Computed values

* PdAs<sub>2</sub>O<sub>6</sub> (space group P-31m): PBE density of states within about 0.2 eV of the Fermi energy 0.459 states/eV per atom, C<sub>11</sub> 292.9 GPa, C<sub>12</sub> 153.1 GPa, C<sub>13</sub> 78.75 GPa, C<sub>33</sub> 170.0 GPa, C<sub>44</sub> 1.38 GPa
* PbCo<sub>2</sub>CO (space group Fmmm): PBEsol density of states within about 0.2 eV of the Fermi energy 0.505 states/eV per atom, near-E<sub>F</sub> spin polarization -0.45 %, maximum spin magnetic moment on a single atom 0.056 Bohr magnetons
* IrPt<sub>7</sub> (space group Cmmm), -1% equibiaxial strain in (001): PBEsol density of states within about 0.2 eV of the Fermi energy 1.622 states/eV per atom, elastic strain energy 3.055 meV atom⁻¹, average in-plane stress (tensile positive) -3.408 GPa
* Ta<sub>3</sub>NbC<sub>2</sub>N<sub>2</sub> (space group P3m1), +2% [0001] uniaxial strain: revPBE density of states within about 0.2 eV of the Fermi energy 0.586 states/eV per atom
* Nb<sub>6</sub>TlIn (space group Pm-3): PBEsol density of states within about 0.2 eV of the Fermi energy 1.503 states/eV per atom
* HfTa<sub>2</sub>NbN<sub>4</sub> (space group P-6m2), +3.6% equibiaxial strain in (0001): PBE density of states within about 0.2 eV of the Fermi energy 0.312 states/eV per atom
* SrPd<sub>2</sub>Ge<sub>2</sub> (space group I4/mmm), with the lattice vectors of SrNi<sub>2</sub>Ge<sub>2</sub>: PBEsol density of states within about 0.2 eV of the Fermi energy 0.587 states/eV per atom, free-carrier plasma energy averaged over all directions 5.092 eV, ω<sub>p</sub> (basal plane) 4.990 eV, c-axis Drude plasma frequency 5.290 eV, direction-averaged resistivity scaling figure of merit (ρ<sub>0λ</sub>) 10.98 10⁻¹⁶ Ω m², basal-plane ρλ 10.36 10⁻¹⁶ Ω m²
* beta-Sn, +2% equibiaxial strain in (001): PBEsol density of states within about 0.2 eV of the Fermi energy 0.487 states/eV per atom, avg. Fermi velocity v<sub>F</sub> 12.62 10⁵ m/s, elastic strain energy 7.220 meV atom⁻¹, average in-plane stress (tensile positive) 2.090 GPa